Computed values

r2SCAN run on SrCePuN3 [#11] finished: average volume per atom = 17 Å³/atom